DFT results

Q: What does r²SCAN give for Cu2Al (space group Cmcm)?
A: The interband part of Im ε(ω) at a photon energy of 0.5 eV is 30, the interband part of Im ε(ω) at a photon energy of 0.75 eV is 27, the interband part of Im ε(ω) at a photon energy of 1 eV is 37, the interband part of Im ε(ω) at a photon energy of 1.25 eV is 17, the interband part of Im ε(ω) at a photon energy of 1.5 eV is 9.3 and the interband part of Im ε(ω) at a photon energy of 2 eV is 7.4.

Q: What does r²SCAN give for ZrTa (space group No. 129)?
A: The interband part of Im ε(ω) at a photon energy of 0.5 eV is 101, the interband part of Im ε(ω) at a photon energy of 0.75 eV is 70, the interband part of Im ε(ω) at a photon energy of 1 eV is 46, the interband part of Im ε(ω) at a photon energy of 1.25 eV is 28, the interband part of Im ε(ω) at a photon energy of 1.5 eV is 27 and the interband part of Im ε(ω) at a photon energy of 2 eV is 13.

Q: What does r²SCAN give for Co$_{3}$Ga (space group No. 139)?
A: The interband part of Im ε(ω) at a photon energy of 0.5 eV is 38, the interband part of Im ε(ω) at a photon energy of 0.75 eV is 43, the interband part of Im ε(ω) at a photon energy of 1 eV is 29, the interband part of Im ε(ω) at a photon energy of 1.25 eV is 30, the interband part of Im ε(ω) at a photon energy of 1.5 eV is 23 and the interband part of Im ε(ω) at a photon energy of 2 eV is 16.

Q: What does r²SCAN give for ordered Hf$_{0.25}$Zr$_{0.25}$Ti$_{0.5}$N (space group No. 10)?
A: The interband part of Im ε(ω) at a photon energy of 3 eV is 2.0 and the interband part of Im ε(ω) at a photon energy of 5 eV is 5.2.

Task: estimate the r²SCAN result for Zn2Ga4Al (space group R-3m).
Answer: interband part of Im ε(ω) at a photon energy of 3 eV 5.5 and interband part of Im ε(ω) at a photon energy of 5 eV 1.1

Task: estimate the r²SCAN result for Mg$_{2}$ZnIn (space group No. 123).
Answer: interband part of Im ε(ω) at a photon energy of 0.5 eV 48, interband part of Im ε(ω) at a photon energy of 0.75 eV 23, interband part of Im ε(ω) at a photon energy of 1 eV 13, interband part of Im ε(ω) at a photon energy of 1.25 eV 15, interband part of Im ε(ω) at a photon energy of 1.5 eV 24 and interband part of Im ε(ω) at a photon energy of 2 eV 31

Task: estimate the r²SCAN result for SrLaPd2Ge4 (space group Amm2).
Answer: interband part of Im ε(ω) at a photon energy of 3 eV 10 and interband part of Im ε(ω) at a photon energy of 5 eV 7.7

Q: What does r²SCAN give for Y$_{2}$CuZn$_{2}$ (space group No. 71)?
A: The interband part of Im ε(ω) at a photon energy of 0.5 eV is 61, the interband part of Im ε(ω) at a photon energy of 0.75 eV is 52, the interband part of Im ε(ω) at a photon energy of 1 eV is 45, the interband part of Im ε(ω) at a photon energy of 1.25 eV is 30, the interband part of Im ε(ω) at a photon energy of 1.5 eV is 24 and the interband part of Im ε(ω) at a photon energy of 2 eV is 15.

Task: estimate the r²SCAN result for Sc$_{4}$Ni$_{3}$Cu (space group No. 123).
Answer: interband part of Im ε(ω) at a photon energy of 0.5 eV 48, interband part of Im ε(ω) at a photon energy of 0.75 eV 26, interband part of Im ε(ω) at a photon energy of 1 eV 17, interband part of Im ε(ω) at a photon energy of 1.25 eV 9.1, interband part of Im ε(ω) at a photon energy of 1.5 eV 6.2 and interband part of Im ε(ω) at a photon energy of 2 eV 5.6

Task: estimate the r²SCAN result for Ti$_{2}$PdPt$_{2}$ (space group No. 127).
Answer: interband part of Im ε(ω) at a photon energy of 0.5 eV 101, interband part of Im ε(ω) at a photon energy of 0.75 eV 69, interband part of Im ε(ω) at a photon energy of 1 eV 46, interband part of Im ε(ω) at a photon energy of 1.25 eV 31, interband part of Im ε(ω) at a photon energy of 1.5 eV 22 and interband part of Im ε(ω) at a photon energy of 2 eV 22

Task: estimate the r²SCAN result for MgZn2-type ScFe$_{2}$.
Answer: interband part of Im ε(ω) at a photon energy of 3 eV 14 and interband part of Im ε(ω) at a photon energy of 5 eV 7.8

Task: estimate the r²SCAN result for Sr$_{2}$Pt$_{2}$In (space group No. 71).
Answer: interband part of Im ε(ω) at a photon energy of 0.5 eV 56, interband part of Im ε(ω) at a photon energy of 0.75 eV 39, interband part of Im ε(ω) at a photon energy of 1 eV 21, interband part of Im ε(ω) at a photon energy of 1.25 eV 15, interband part of Im ε(ω) at a photon energy of 1.5 eV 13 and interband part of Im ε(ω) at a photon energy of 2 eV 11

Q: What does r²SCAN give for CePdSn (space group Pnma)?
A: The interband part of Im ε(ω) at a photon energy of 3 eV is 9.8 and the interband part of Im ε(ω) at a photon energy of 5 eV is 9.2.

Task: estimate the r²SCAN result for ScMg$_{2}$Pd$_{2}$Zn (space group No. 26).
Answer: interband part of Im ε(ω) at a photon energy of 3 eV 8.6 and interband part of Im ε(ω) at a photon energy of 5 eV 5.0

Q: What does r2SCAN+rVV10 give for La$_{2}$YTe$_{4}$ (space group No. 122)?
A: The interband part of Im ε(ω) at a photon energy of 3 eV is 11 and the interband part of Im ε(ω) at a photon energy of 5 eV is 9.5.

Task: estimate the r²SCAN result for CaLaMg$_{2}$Ni (space group No. 123).
Answer: interband part of Im ε(ω) at a photon energy of 0.5 eV 28, interband part of Im ε(ω) at a photon energy of 0.75 eV 21, interband part of Im ε(ω) at a photon energy of 1 eV 32, interband part of Im ε(ω) at a photon energy of 1.25 eV 20, interband part of Im ε(ω) at a photon energy of 1.5 eV 15 and interband part of Im ε(ω) at a photon energy of 2 eV 12

Q: What does r²SCAN give for LuOs$_{2}$ (space group No. 194)?
A: The interband part of Im ε(ω) at a photon energy of 0.5 eV is 89, the interband part of Im ε(ω) at a photon energy of 0.75 eV is 61, the interband part of Im ε(ω) at a photon energy of 1 eV is 42, the interband part of Im ε(ω) at a photon energy of 1.25 eV is 33, the interband part of Im ε(ω) at a photon energy of 1.5 eV is 35 and the interband part of Im ε(ω) at a photon energy of 2 eV is 34.

Q: What does r²SCAN give for Zr$_{5}$HgIn$_{4}$ (space group No. 123)?
A: The interband part of Im ε(ω) at a photon energy of 3 eV is 16 and the interband part of Im ε(ω) at a photon energy of 5 eV is 12.

Q: What does r²SCAN give for FeAl2B2 (space group P4/mbm)?
A: The interband part of Im ε(ω) at a photon energy of 0.5 eV is 20, the interband part of Im ε(ω) at a photon energy of 0.75 eV is 16, the interband part of Im ε(ω) at a photon energy of 1 eV is 14, the interband part of Im ε(ω) at a photon energy of 1.25 eV is 17, the interband part of Im ε(ω) at a photon energy of 1.5 eV is 15 and the interband part of Im ε(ω) at a photon energy of 2 eV is 14.

Task: estimate the r²SCAN result for Hf$_{6}$C$_{5}$ (space group No. 12).
Answer: interband part of Im ε(ω) at a photon energy of 3 eV 12 and interband part of Im ε(ω) at a photon energy of 5 eV 7.3

Task: estimate the r²SCAN result for La2Pt3Al4Ge (space group P-4m2).
Answer: interband part of Im ε(ω) at a photon energy of 3 eV 9.8 and interband part of Im ε(ω) at a photon energy of 5 eV 8.2

Task: estimate the r²SCAN result for Ti$_{2}$Rh$_{5}$Al (space group No. 55).
Answer: interband part of Im ε(ω) at a photon energy of 3 eV 34 and interband part of Im ε(ω) at a photon energy of 5 eV 8.6

Task: estimate the r²SCAN result for Sc$_{3}$TaRh$_{12}$ (space group No. 123).
Answer: interband part of Im ε(ω) at a photon energy of 3 eV 19 and interband part of Im ε(ω) at a photon energy of 5 eV 9.0

Task: estimate the r²SCAN result for BaIn$_{2}$ (space group No. 74).
Answer: interband part of Im ε(ω) at a photon energy of 3 eV 14 and interband part of Im ε(ω) at a photon energy of 5 eV 3.8

Q: What does r²SCAN give for WRu$_{2}$ (space group No. 12)?
A: The interband part of Im ε(ω) at a photon energy of 3 eV is 29 and the interband part of Im ε(ω) at a photon energy of 5 eV is 15.

Task: estimate the r²SCAN result for Sc$_{3}$Cu$_{2}$Ga$_{2}$ (space group No. 71).
Answer: interband part of Im ε(ω) at a photon energy of 3 eV 8.4 and interband part of Im ε(ω) at a photon energy of 5 eV 8.5

Task: estimate the r²SCAN result for Sc$_{4}$FeGa$_{12}$ (space group No. 229).
Answer: interband part of Im ε(ω) at a photon energy of 0.5 eV 99, interband part of Im ε(ω) at a photon energy of 0.75 eV 55, interband part of Im ε(ω) at a photon energy of 1 eV 55, interband part of Im ε(ω) at a photon energy of 1.25 eV 44, interband part of Im ε(ω) at a photon energy of 1.5 eV 31 and interband part of Im ε(ω) at a photon energy of 2 eV 23

Q: What does r2SCAN+rVV10 give for K$_{2}$MgBr$_{6}$ (space group No. 12)?
A: The interband part of Im ε(ω) at a photon energy of 3 eV is 0.06 and the interband part of Im ε(ω) at a photon energy of 5 eV is 0.12.

Q: What does r²SCAN give for Hf6Pd7Ga16 (space group Fm-3m)?
A: The interband part of Im ε(ω) at a photon energy of 3 eV is 16 and the interband part of Im ε(ω) at a photon energy of 5 eV is 10.

Task: estimate the r²SCAN result for SrRh$_{4}$Zn$_{8}$ (space group No. 139).
Answer: interband part of Im ε(ω) at a photon energy of 3 eV 11 and interband part of Im ε(ω) at a photon energy of 5 eV 5.9

Task: estimate the r²SCAN result for Ba2Au3Ga4Ge (space group P-4m2).
Answer: interband part of Im ε(ω) at a photon energy of 0.5 eV 82, interband part of Im ε(ω) at a photon energy of 0.75 eV 67, interband part of Im ε(ω) at a photon energy of 1 eV 36, interband part of Im ε(ω) at a photon energy of 1.25 eV 32, interband part of Im ε(ω) at a photon energy of 1.5 eV 26 and interband part of Im ε(ω) at a photon energy of 2 eV 17

Task: estimate the r²SCAN result for TaPt$_{12}$Sn$_{3}$ (space group No. 123).
Answer: interband part of Im ε(ω) at a photon energy of 0.5 eV 24, interband part of Im ε(ω) at a photon energy of 0.75 eV 17, interband part of Im ε(ω) at a photon energy of 1 eV 22, interband part of Im ε(ω) at a photon energy of 1.25 eV 29, interband part of Im ε(ω) at a photon energy of 1.5 eV 25 and interband part of Im ε(ω) at a photon energy of 2 eV 34